Relaxed structures from a DFT study of an O vacancy near the interface of ZrO2/SiO2 on Si(001)

They can include metastable forms and reference structures, such as a clean host or a free molecule. Learned potentials proposed many of the starting structures, and made any amorphous part.

A periodic cell (H4O129Si122Zr33, charge +1, net moment 1 μB), relaxed in HSE06:
288
Lattice="10.8885 0 0 0 10.8885 0 1.0815 -0.3679 38.1182" pbc="T T T"
O 2.848 2.725 0.161
O 8.315 8.106 0.207
Si 4.022 3.85 0.316
Si 9.445 9.272 0.297
Si 1.985 7.059 0.423
Si 1.585 1.738 0.451
Si 7.183 6.983 0.514
Si 4.086 9.387 0.452
Si 7.495 1.797 0.587
Si 9.162 3.57 0.642
Si 2.812 0.052 1.643
Si 0.224 8.154 1.579
Si 8.462 0.018 1.737
Si 5.66 2.775 1.677
Si 3.014 5.459 1.745
Si 8.287 5.387 1.812
Si 5.62 8.197 1.771
Si 0.089 2.764 1.883
Si 4.259 1.375 3.002
Si 9.767 6.79 3.019
Si 1.518 9.533 3.029
Si 1.549 4.156 3.097
Si 7.021 9.57 3.075
Si 9.771 1.288 3.213
Si 6.914 4.101 3.177
Si 4.334 6.797 3.151
Si 5.617 0.024 4.407
Si 2.918 2.735 4.399
Si 2.903 8.184 4.406
Si 8.392 8.161 4.392
Si 8.339 2.703 4.455
Si 0.2 5.487 4.46
Si 0.243 10.833 4.519
Si 5.635 5.459 4.556
Si 1.598 1.366 5.81
Si 6.973 1.359 5.799
Si 4.242 4.073 5.824
Si 9.724 4.084 5.792
Si 1.559 6.84 5.8
Si 7.049 6.828 5.825
Si 4.276 9.535 5.783
Si 9.725 9.49 5.818
Si 8.353 -0.009 7.13
Si 0.205 2.722 7.149
Si 2.943 0.009 7.178
Si 5.629 2.72 7.158
Si 8.386 5.441 7.181
Si 2.902 5.465 7.151
Si 5.653 8.183 7.155
Si 11.087 8.152 7.183
Si 4.31 1.366 8.543
Si 9.71 1.352 8.492
Si 1.557 4.106 8.506
Si 6.994 4.072 8.515
Si 4.287 6.8 8.509
Si 1.566 9.518 8.518
Si 7.022 9.537 8.518
Si 9.741 6.796 8.555
Si 11.051 -0.032 9.843
Si 2.95 2.774 9.85
Si 5.69 0.009 9.887
Si 8.343 2.696 9.868
Si 5.642 5.435 9.875
Si 11.098 5.432 9.901
Si 2.947 8.169 9.876
Si 8.363 8.168 9.89
Si 1.559 1.367 11.085
Si 9.685 4.072 11.208
Si 1.584 6.807 11.238
Si 6.986 6.805 11.232
Si 4.355 9.516 11.221
Si 7.025 1.342 11.302
Si 4.312 4.093 11.285
Si 9.703 9.524 11.281
Si 2.967 0.074 12.41
Si 11.059 2.64 12.445
Si 2.967 5.5 12.624
Si 8.343 5.456 12.578
Si 11.106 8.16 12.592
Si 8.328 -0.056 12.712
Si 5.673 2.715 12.665
Si 5.683 8.157 12.657
Si 1.528 4.024 13.723
Si 1.675 9.588 13.752
Si 4.279 1.296 13.94
Si 9.787 1.306 13.941
Si 9.728 6.804 13.949
Si 7.022 4.108 14.019
Si 4.266 6.884 14.081
Si 7.008 9.46 14.174
Si 2.622 2.496 15.074
Si 10.93 5.163 15.077
Si 0.566 0.165 15.168
Si 8.725 2.958 15.187
Si 3.292 8.753 15.218
Si 5.097 10.382 15.241
Si 5.876 5.726 15.34
Si 8.241 7.827 15.493
O 1.567 1.372 15.62
O 9.836 4.07 15.688
O 7.06 6.748 15.798
H 0.818 5.785 16.173
O 3.047 3.305 16.423
O 8.145 2.201 16.518
H 5.362 -0.08 16.645
O 11.212 10.226 16.572
O 2.51 8.635 16.69
O 5.201 5.294 16.762
O 8.908 8.071 16.993
Si 1.3 9.336 17.526
Si 7.883 2.657 18.037
Si 2.578 3.365 17.962
O 10.037 5.903 18.046
O 6.45 3.41 18.069
O 1.065 3.976 18.097
Si 5.325 4.562 18.179
Si 9.808 7.495 18.219
O 11.249 8.222 18.226
O 9.22 3.462 18.515
O 2.62 1.886 18.588
O 3.818 4.168 18.662
Si 10.499 4.473 18.656
O 1.969 10.23 18.703
O 7.634 1.38 18.976
O 5.935 5.498 19.363
Si 2.036 0.728 19.518
O 9.087 7.748 19.686
O 11.416 1.192 19.937
O 6.682 10.049 20.066
O 10.713 4.67 20.246
Si 7.566 0.508 20.311
O 9.122 0.178 20.685
O 2.917 0.577 20.871
Si 6.358 5.131 20.875
Si 10.432 0.964 21.169
O 7.81 4.507 21.191
Si 9.25 7.951 21.284
Zr 5.994 8.746 21.359
O 5.278 4.096 21.54
O 7.008 1.257 21.632
O 6.336 6.591 21.595
O 10.388 8.923 21.742
Zr 9.721 4.396 21.849
O 3.282 5.735 21.831
O 4.139 8.209 21.864
O 10.066 2.344 22.004
O 9.388 6.529 22.122
O 7.878 8.472 22.076
O 2.815 3.149 22.263
Si 3.901 4.329 22.314
O 1.577 7.644 22.316
O 11.201 0.268 22.428
Si 3.069 7.187 22.488
O 5.475 10.201 22.691
Zr 3.076 1.006 22.773
O 11.292 4.72 23.219
Zr 0.746 9.209 23.236
Zr 7.606 6.58 23.353
O 2.675 9.941 23.422
Zr 6.553 0.893 23.513
O 4.815 1.874 23.619
O 1.626 1.785 23.903
O 3.888 4.523 23.98
O 8.88 4.817 23.992
O 6.482 4.998 23.983
Zr 10.444 1.508 24.09
O 8.407 1.945 24.083
O 3.425 7.228 24.157
O 5.939 7.613 24.157
Zr 1.863 3.797 24.256
Zr 4.536 9.237 24.339
Zr 10.501 5.999 24.721
O 8.799 7.338 24.812
O 11.491 7.837 24.811
O 10.586 10.553 24.842
O 6.339 10.219 25.027
Zr 7.55 3.624 25.131
Zr 5.05 5.939 25.119
O 3.781 0.308 25.292
O 10.969 2.987 25.439
O 1.435 5.477 25.49
O 6.55 1.768 25.58
Zr 4.505 2.249 25.815
O 2.691 3.063 26.039
O 5.612 4.053 26.139
Zr 2.184 7.316 26.147
O 3.736 8.79 26.21
O 6.691 6.367 26.51
O 9.91 5.9 26.65
Zr 7.264 0.063 26.669
O 3.777 6.031 26.651
O 8.571 9.429 26.714
Zr 8.479 7.353 26.821
Zr 10.475 10.258 26.901
O 1.283 0.781 26.994
O 9.249 1.067 26.985
O 7.986 3.775 27.038
O 1.321 9.131 27.01
Zr 2.994 10.541 27.051
Zr 1.039 2.767 27.323
O 4.406 1.233 27.565
Zr 6.517 4.947 28.044
O 10.109 7.843 28.116
O 1.943 6.895 28.191
O 10.361 3.792 28.285
O 7.059 1.152 28.355
Zr 8.79 2.423 28.49
O 2.24 3.872 28.496
O 4.893 3.875 28.744
Zr 3.443 5.55 28.706
O 8.159 6.107 28.651
Zr 10.077 5.8 28.91
O 5.249 6.591 28.94
O 2.814 9.71 29.023
O 10.612 10.321 28.987
Zr 0.889 8.502 29.135
Zr 5.479 1.934 29.373
O 0.931 1.889 29.492
O 7.302 3.456 29.531
Zr 5.642 8.528 29.576
O 5.293 -0.28 29.848
O 3.647 1.581 30.146
O 11.121 6.936 30.271
O 9.243 1.843 30.359
Zr 2.308 3.058 30.401
O 7.316 8.354 30.438
O 2.857 5.196 30.555
Zr 10.868 0.503 30.718
Zr 3.482 10.44 30.735
O 9.584 4.655 30.906
O 0.977 9.4 31.025
O 4.403 8.563 31.094
O 5.823 2.545 31.43
Zr 7.905 3.278 31.548
O 1.881 0.9 31.82
O 1.051 3.743 31.884
Si 7.702 8.474 32.018
O 3.508 3.469 32.235
Si 10.57 4.556 32.177
O 7.067 4.963 32.235
O 9.178 7.93 32.214
Zr 11.163 7.943 32.336
O 9.87 0.099 32.413
O 2.417 7.281 32.481
O 7.45 10.001 32.456
Si 4.805 2.648 32.703
Zr 2.519 5.249 32.682
O 7.845 1.744 32.754
O 11.214 5.889 32.804
O 6.549 7.622 32.852
O 3.159 9.895 32.91
Si 8.406 0.276 33.082
O 4.195 1.178 33.06
Si 2.692 0.533 33.206
O 4.749 6.024 33.16
Zr 4.054 8.023 33.226
O 9.762 3.657 33.282
Si 6.398 5.995 33.255
O 5.411 3.338 34.044
O 11.13 8.763 34.122
O 1.878 0.822 34.527
O 2.43 5.268 34.623
O 8.246 0.112 34.697
O 7.195 5.894 34.665
Si 9.974 3.479 34.945
O 3.406 7.661 35.047
O 11.499 2.931 35.286
O 8.779 2.532 35.426
O 9.234 7.497 35.422
O 3.468 2.558 35.522
O 9.61 4.945 35.502
Si 5.096 2.81 35.577
Si 10.717 8.18 35.572
Si 7.804 1.269 35.744
O 6.192 1.589 35.688
Si 1.935 1.988 35.667
Si 8.463 6.096 35.676
Si 2.419 6.5 35.673
O 11.802 7.033 35.899
O 5.425 3.8 36.824
O 10.779 9.244 36.814
O 1.852 1.285 37.115
O 2.822 5.919 37.122
O 8.153 0.807 37.235
O 7.824 6.037 37.159
H 10.715 3.612 37.422
H 5.812 9.586 37.353
O 4.086 7.885 38.093

A periodic cell (H4O129Si122Zr33), relaxed in HSE06:
288
Lattice="10.8885 0 0 0 10.8885 0 1.0815 -0.3679 38.1182" pbc="T T T"
O 2.852 2.729 0.187
O 8.314 8.114 0.235
Si 4.027 3.854 0.317
Si 9.453 9.271 0.295
Si 1.587 1.739 0.448
Si 1.993 7.059 0.396
Si 7.184 6.984 0.515
Si 4.093 9.397 0.458
Si 7.496 1.797 0.584
Si 9.163 3.573 0.645
Si 2.813 0.057 1.649
Si 0.231 8.148 1.571
Si 8.467 0.019 1.736
Si 5.664 2.776 1.68
Si 3.013 5.464 1.738
Si 8.286 5.388 1.817
Si 5.622 8.198 1.776
Si 0.089 2.762 1.884
Si 4.261 1.378 3.006
Si 9.77 6.792 3.018
Si 1.517 9.53 3.027
Si 1.55 4.159 3.094
Si 7.024 9.573 3.075
Si 9.769 1.29 3.217
Si 6.914 4.102 3.182
Si 4.329 6.8 3.152
Si 5.617 0.025 4.41
Si 2.916 2.739 4.401
Si 2.9 8.186 4.41
Si 8.393 8.163 4.393
Si 8.337 2.704 4.461
Si 0.199 5.487 4.462
Si 0.241 10.832 4.519
Si 5.63 5.461 4.558
Si 1.594 1.368 5.81
Si 6.97 1.36 5.805
Si 4.238 4.076 5.829
Si 9.722 4.086 5.797
Si 1.555 6.841 5.804
Si 7.046 6.83 5.826
Si 4.274 9.537 5.787
Si 9.723 9.491 5.822
Si 8.349 -0.009 7.136
Si 2.939 0.011 7.182
Si 5.624 2.722 7.163
Si 11.09 2.721 7.154
Si 8.38 5.442 7.185
Si 2.896 5.466 7.157
Si 5.649 8.183 7.16
Si 11.082 8.152 7.188
Si 4.303 1.369 8.548
Si 9.705 1.353 8.499
Si 1.55 4.106 8.514
Si 6.988 4.074 8.521
Si 4.282 6.801 8.515
Si 1.56 9.52 8.523
Si 7.016 9.537 8.526
Si 9.733 6.797 8.56
Si 5.682 0.012 9.893
Si 11.044 -0.031 9.851
Si 8.336 2.697 9.876
Si 2.942 2.775 9.859
Si 5.635 5.435 9.883
Si 11.087 5.431 9.908
Si 2.94 8.17 9.881
Si 8.355 8.166 9.9
Si 1.549 1.369 11.095
Si 9.674 4.072 11.22
Si 1.575 6.808 11.242
Si 6.977 6.802 11.244
Si 4.346 9.52 11.225
Si 7.016 1.345 11.311
Si 4.305 4.094 11.295
Si 9.695 9.524 11.288
Si 2.957 0.074 12.42
Si 11.048 2.64 12.458
Si 8.327 5.448 12.598
Si 2.955 5.502 12.63
Si 11.096 8.159 12.599
Si 8.318 -0.055 12.719
Si 5.664 2.716 12.679
Si 5.672 8.162 12.66
Si 1.519 4.026 13.733
Si 1.662 9.59 13.76
Si 4.267 1.297 13.951
Si 9.772 1.306 13.953
Si 7.004 4.104 14.05
Si 9.719 6.801 13.957
Si 4.251 6.895 14.08
Si 6.997 9.46 14.18
Si 2.611 2.5 15.09
Si 10.919 5.161 15.09
Si 0.551 0.164 15.179
Si 8.71 2.946 15.218
Si 3.275 8.757 15.231
Si 5.086 10.383 15.25
Si 5.849 5.74 15.351
Si 8.234 7.828 15.499
O 1.554 1.374 15.617
O 9.824 4.066 15.688
O 7.05 6.752 15.79
H 0.81 5.784 16.181
O 3.032 3.304 16.437
O 8.156 2.18 16.551
O 11.201 10.229 16.579
H 5.357 -0.077 16.652
O 2.491 8.639 16.698
O 5.141 5.359 16.767
O 8.902 8.074 16.989
Si 1.287 9.345 17.547
Si 2.569 3.368 17.984
O 6.458 3.491 17.98
O 10.032 5.909 18.039
Si 7.861 2.689 18.058
O 1.057 3.981 18.107
Si 5.31 4.608 18.177
Si 9.791 7.498 18.232
O 11.23 8.231 18.235
O 9.216 3.471 18.52
O 2.622 1.889 18.604
O 3.814 4.179 18.663
Si 10.492 4.486 18.681
O 1.966 10.243 18.707
O 7.514 1.469 19.033
O 5.927 5.531 19.357
Si 2.049 0.731 19.553
O 9.044 7.748 19.676
O 11.437 1.198 19.972
O 6.645 10.077 20.062
Si 7.539 0.529 20.334
O 10.708 4.701 20.258
O 9.119 0.199 20.563
O 2.942 0.565 20.885
Si 6.373 5.167 20.872
O 7.818 4.516 21.143
Si 10.391 0.975 21.157
Si 9.222 7.97 21.278
Zr 5.979 8.79 21.389
O 5.291 4.131 21.526
O 6.368 6.63 21.581
O 7.069 1.206 21.716
O 10.398 8.914 21.679
O 3.263 5.729 21.782
Zr 9.711 4.416 21.872
O 4.131 8.205 21.872
O 10.032 2.365 21.969
O 9.344 6.553 22.119
O 7.873 8.537 22.081
O 2.858 3.131 22.245
Si 3.908 4.341 22.297
O 1.563 7.652 22.282
O 11.057 0.245 22.447
Si 3.045 7.17 22.463
O 5.373 10.268 22.676
Zr 3.159 1.003 22.796
O 11.29 4.741 23.206
Zr 0.718 9.202 23.224
Zr 7.596 6.618 23.39
O 2.619 9.947 23.389
Zr 6.586 0.852 23.616
O 4.866 1.91 23.654
O 1.631 1.761 23.831
O 3.882 4.552 23.953
O 8.868 4.848 24.003
O 6.481 5.019 23.968
Zr 10.441 1.51 24.079
O 8.425 1.975 24.113
O 3.397 7.2 24.12
O 5.909 7.622 24.117
Zr 1.863 3.785 24.243
Zr 4.468 9.211 24.283
Zr 10.477 6.001 24.75
O 8.783 7.41 24.837
O 11.479 7.837 24.793
O 10.593 10.589 24.896
O 6.32 10.145 24.984
Zr 7.525 3.613 25.146
Zr 5.04 5.943 25.103
O 3.815 0.265 25.255
O 11.019 3.031 25.365
O 1.417 5.47 25.484
O 6.552 1.72 25.608
Zr 4.535 2.23 25.816
O 2.7 3.015 26.003
O 5.611 4.048 26.102
O 3.684 8.718 26.131
Zr 2.138 7.296 26.153
O 6.711 6.362 26.479
O 3.757 6.014 26.63
O 9.888 5.971 26.663
O 8.512 9.635 26.843
Zr 6.829 -0.185 26.864
Zr 8.451 7.462 26.85
O 1.507 0.745 27.048
O 8.009 3.782 27.035
O 1.32 9.132 27.05
Zr 10.526 10.387 26.96
Zr 3.117 10.445 27.079
O 9.942 1.423 27.194
Zr 0.976 2.689 27.283
O 4.663 1.073 27.514
Zr 6.535 4.965 28.037
O 10.092 7.894 28.137
O 1.904 6.846 28.188
O 7.249 1.19 28.306
O 10.419 3.912 28.332
Zr 8.892 2.505 28.535
O 2.258 3.788 28.458
Zr 3.425 5.48 28.65
O 8.142 6.154 28.646
O 4.927 3.823 28.681
Zr 10.075 5.863 28.904
O 5.233 6.546 28.931
O 10.646 10.317 29.042
Zr 0.912 8.521 29.146
O 2.909 9.657 29.051
Zr 5.592 1.916 29.37
O 0.899 1.892 29.54
Zr 5.661 8.498 29.496
O 7.314 3.491 29.559
O 5.399 -0.215 29.932
O 3.695 1.597 30.06
O 11.128 6.97 30.291
O 9.248 1.88 30.427
Zr 2.321 3.03 30.372
O 7.32 8.354 30.412
O 2.864 5.168 30.52
Zr 3.581 10.471 30.735
Zr 10.886 0.507 30.755
O 9.582 4.677 30.935
O 4.456 8.604 31.104
O 0.984 9.41 31.052
O 5.852 2.552 31.435
Zr 7.929 3.284 31.561
O 1.93 0.923 31.81
O 1.072 3.754 31.881
Si 7.702 8.491 31.986
O 3.529 3.469 32.227
Si 10.591 4.56 32.18
O 9.179 7.955 32.211
O 7.095 4.973 32.257
Zr 11.165 7.947 32.319
O 2.435 7.28 32.442
O 7.461 10.019 32.438
O 9.885 0.118 32.46
Zr 2.534 5.252 32.642
Si 4.828 2.661 32.696
O 7.845 1.76 32.805
O 11.23 5.894 32.812
O 6.564 7.639 32.846
O 3.187 9.909 32.919
Si 8.407 0.285 33.091
O 4.228 1.19 33.068
O 4.768 6.029 33.144
Si 2.722 0.544 33.198
Si 6.414 6.015 33.249
Zr 4.078 8.032 33.163
O 9.794 3.656 33.297
O 5.421 3.351 34.05
O 11.149 8.761 34.127
O 1.901 0.841 34.518
O 2.449 5.271 34.598
O 8.235 0.096 34.711
O 7.197 5.919 34.676
Si 9.989 3.479 34.948
O 3.428 7.673 35.018
O 11.513 2.939 35.314
O 8.809 2.518 35.447
O 9.258 7.492 35.446
O 3.483 2.566 35.546
O 9.607 4.936 35.521
Si 5.109 2.821 35.573
Si 2.452 6.511 35.634
Si 10.744 8.172 35.566
Si 7.813 1.267 35.742
O 6.204 1.603 35.704
Si 1.951 1.995 35.663
Si 8.47 6.099 35.675
O 11.833 7.034 35.911
O 5.433 3.805 36.835
O 10.792 9.236 36.821
O 1.865 1.283 37.115
O 2.861 5.927 37.095
O 8.151 0.804 37.243
O 7.829 6.042 37.166
H 10.726 3.625 37.434
H 5.824 9.601 37.368
O 4.091 7.899 38.104

A periodic cell (H4O129Si122Zr33, charge +2), relaxed in HSE06:
288
Lattice="10.8885 0 0 0 10.8885 0 1.0815 -0.3679 38.1182" pbc="T T T"
O 2.867 2.758 0.17
O 8.311 8.124 0.18
Si 9.443 9.288 0.296
Si 4.035 3.887 0.354
Si 1.981 7.077 0.421
Si 1.597 1.788 0.499
Si 7.172 7.015 0.527
Si 4.074 9.406 0.452
Si 7.497 1.819 0.593
Si 9.16 3.597 0.657
Si 0.221 8.173 1.581
Si 8.463 0.039 1.738
Si 2.81 0.074 1.654
Si 5.667 2.794 1.694
Si 8.278 5.415 1.819
Si 3.009 5.491 1.762
Si 5.612 8.23 1.78
Si 0.086 2.803 1.914
Si 4.258 1.396 3.014
Si 9.761 6.815 3.027
Si 1.512 9.555 3.035
Si 1.547 4.192 3.122
Si 7.019 9.598 3.082
Si 9.767 1.31 3.223
Si 6.915 4.125 3.191
Si 4.33 6.828 3.164
Si 5.616 0.049 4.419
Si 2.915 2.759 4.41
Si 2.898 8.212 4.417
Si 8.387 8.187 4.4
Si 0.238 -0.034 4.527
Si 8.336 2.725 4.467
Si 0.193 5.519 4.478
Si 5.629 5.483 4.566
Si 1.594 1.388 5.818
Si 6.97 1.384 5.812
Si 4.239 4.097 5.835
Si 9.721 4.107 5.804
Si 1.555 6.869 5.814
Si 7.045 6.851 5.833
Si 9.72 9.513 5.827
Si 4.273 9.56 5.794
Si 8.349 0.014 7.14
Si 2.939 0.032 7.188
Si 5.624 2.744 7.169
Si 11.09 2.743 7.159
Si 2.896 5.488 7.16
Si 8.38 5.463 7.191
Si 5.649 8.204 7.164
Si 11.081 8.177 7.195
Si 9.706 1.373 8.502
Si 1.553 4.127 8.515
Si 6.989 4.094 8.525
Si 4.283 6.821 8.518
Si 1.561 9.541 8.529
Si 7.018 9.558 8.527
Si 4.305 1.388 8.552
Si 9.736 6.818 8.563
Si 5.686 0.03 9.894
Si 11.045 -0.011 9.854
Si 8.337 2.717 9.877
Si 2.945 2.795 9.858
Si 5.637 5.456 9.885
Si 11.092 5.452 9.908
Si 2.941 8.189 9.884
Si 8.358 8.188 9.899
Si 1.553 1.388 11.092
Si 9.679 4.093 11.216
Si 1.577 6.826 11.245
Si 6.982 6.824 11.242
Si 4.351 9.536 11.225
Si 7.02 1.362 11.311
Si 4.308 4.111 11.294
Si 9.697 9.543 11.291
Si 2.963 0.093 12.413
Si 11.05 2.659 12.451
Si 2.958 5.516 12.629
Si 8.338 5.474 12.591
Si 11.098 8.177 12.602
Si 8.322 -0.037 12.722
Si 5.669 2.733 12.674
Si 5.679 8.178 12.661
Si 1.519 4.041 13.729
Si 1.672 9.607 13.753
Si 4.275 1.311 13.944
Si 9.781 1.325 13.95
Si 7.02 4.122 14.032
Si 9.723 6.821 13.965
Si 4.261 6.9 14.077
Si 7.001 9.479 14.183
Si 2.614 2.509 15.071
Si 10.924 5.176 15.089
Si 0.564 0.183 15.168
Si 8.723 2.973 15.205
Si 3.288 8.763 15.213
Si 5.088 10.397 15.249
Si 5.87 5.747 15.338
Si 8.231 7.845 15.504
O 1.563 1.389 15.637
O 9.833 4.083 15.718
O 7.051 6.767 15.815
H 0.815 5.797 16.184
O 3.048 3.329 16.417
O 8.148 2.212 16.545
O 11.202 10.234 16.57
H 5.347 -0.066 16.656
O 2.498 8.627 16.686
O 5.185 5.319 16.762
O 8.888 8.086 17.018
Si 1.29 9.335 17.509
Si 2.579 3.38 17.95
Si 7.875 2.68 18.053
O 6.45 3.445 18.081
O 1.063 3.981 18.105
O 10.028 5.913 18.055
Si 5.313 4.586 18.171
Si 9.803 7.506 18.224
O 11.241 8.233 18.237
O 2.627 1.897 18.572
O 9.215 3.474 18.551
Si 10.498 4.484 18.649
O 3.812 4.182 18.668
O 1.966 10.228 18.689
O 7.604 1.432 19.03
O 5.918 5.525 19.365
Si 2.047 0.729 19.483
O 9.101 7.738 19.716
O 11.445 1.203 19.953
O 6.69 10.06 20.065
O 10.719 4.688 20.247
Si 7.582 0.514 20.33
O 9.146 0.156 20.639
O 2.951 0.56 20.826
Si 6.345 5.139 20.865
Si 10.432 0.956 21.152
O 7.802 4.541 21.213
Si 9.25 7.94 21.308
Zr 6.002 8.748 21.328
O 5.281 4.091 21.537
O 6.303 6.591 21.608
O 7.077 1.207 21.706
Zr 9.723 4.385 21.825
O 3.271 5.728 21.801
O 10.359 8.921 21.812
O 10.047 2.33 21.991
O 4.161 8.221 22.019
O 7.856 8.454 22.074
O 2.827 3.136 22.236
O 9.397 6.525 22.169
Si 3.899 4.326 22.295
O 1.585 7.674 22.309
O 11.176 0.258 22.433
Si 3.054 7.156 22.5
Zr 3.113 1.022 22.702
O 5.474 10.2 22.656
O 11.276 4.689 23.21
Zr 7.581 6.549 23.348
Zr 0.757 9.225 23.255
O 2.68 9.998 23.445
Zr 6.59 0.818 23.58
O 4.831 1.823 23.666
O 1.658 1.755 23.873
O 3.887 4.502 23.965
O 8.863 4.811 24.026
O 6.475 4.971 24.017
Zr 10.461 1.499 24.064
O 8.429 1.942 24.137
O 3.38 7.143 24.159
O 5.916 7.55 24.168
Zr 4.513 9.168 24.246
Zr 1.858 3.77 24.253
Zr 10.476 6.004 24.682
O 8.758 7.375 24.816
O 11.473 7.85 24.818
O 10.608 10.586 24.928
O 6.373 10.108 24.968
Zr 7.552 3.584 25.14
Zr 5.028 5.917 25.121
O 3.958 0.199 25.427
O 11.022 2.954 25.407
O 1.399 5.456 25.45
O 6.562 1.675 25.649
Zr 4.515 2.223 25.817
O 2.693 3.013 26.037
Zr 2.132 7.271 26.131
O 3.7 8.659 26.113
O 5.632 4.036 26.161
O 9.893 5.95 26.623
O 6.661 6.449 26.575
O 3.741 5.986 26.66
Zr 6.769 -0.128 26.845
Zr 8.489 7.446 26.808
O 8.47 9.64 26.876
O 8.022 3.793 27.045
Zr 10.527 10.302 26.979
O 1.574 0.655 27.133
O 1.394 9.092 27.097
Zr 3.244 10.365 27.149
O 9.947 1.341 27.284
Zr 1.006 2.572 27.296
O 4.63 1.234 27.612
O 5.554 9.589 27.913
Zr 6.562 5.008 28.037
O 10.129 7.935 28.037
O 1.742 6.669 28.146
O 10.472 3.855 28.339
O 7.18 1.197 28.417
Zr 8.878 2.522 28.516
O 2.33 3.58 28.534
Zr 3.31 5.352 28.61
O 8.205 6.148 28.623
O 4.929 3.853 28.723
Zr 10.151 5.839 28.831
O 5.119 6.454 29.01
Zr 0.936 8.472 29.11
O 3.077 9.357 29.113
O 10.647 10.244 29.09
Zr 5.579 2.107 29.35
Zr 5.355 8.358 29.475
O 0.989 1.768 29.629
O 7.321 3.542 29.567
O 3.844 1.26 30.182
O 11.105 7.002 30.258
O 7.108 8.429 30.301
O 9.261 1.88 30.4
Zr 2.377 2.903 30.487
O 2.845 5.11 30.503
Zr 10.768 0.521 30.758
O 9.622 4.673 30.904
Zr 3.106 10.331 30.898
O 1.159 9.451 31.027
O 4.576 9.01 31.228
O 5.856 2.551 31.455
Zr 7.947 3.341 31.591
Si 7.632 8.554 31.844
O 1.906 0.986 31.933
O 1.106 3.758 31.874
O 9.152 8.065 31.989
O 3.571 3.46 32.231
Si 10.624 4.57 32.161
O 7.083 5.014 32.235
Zr 11.113 7.953 32.312
O 7.423 10.083 32.322
O 2.511 7.341 32.383
O 9.863 0.081 32.481
Zr 2.602 5.293 32.633
O 7.88 1.787 32.767
Si 4.861 2.652 32.758
O 11.258 5.935 32.752
O 6.578 7.675 32.781
Si 8.369 0.289 33.087
O 4.763 6.093 33.119
O 3.058 9.939 33.051
O 4.233 1.21 33.193
Si 6.417 6.066 33.234
Si 2.718 0.613 33.34
O 9.797 3.702 33.275
Zr 4.073 8.092 33.282
O 5.438 3.398 34.076
O 11.084 8.734 34.089
O 1.86 0.901 34.62
O 2.451 5.314 34.565
O 8.137 0.097 34.684
O 7.156 5.972 34.664
Si 9.968 3.509 34.955
O 3.394 7.686 35.049
O 11.505 3.025 35.313
O 8.803 2.503 35.378
O 9.212 7.515 35.407
O 3.466 2.652 35.549
O 9.543 4.96 35.496
Si 5.101 2.875 35.619
Si 10.695 8.18 35.572
Si 7.786 1.282 35.749
O 6.182 1.641 35.711
Si 1.933 2.09 35.736
Si 8.421 6.131 35.692
Si 2.406 6.506 35.666
O 11.783 7.024 35.852
O 10.788 9.247 36.798
O 5.441 3.86 36.859
O 2.81 5.934 37.109
O 8.163 0.831 37.23
O 1.843 1.376 37.168
O 7.788 6.076 37.168
H 10.702 3.641 37.433
H 5.798 9.605 37.35
O 4.08 7.9 38.075
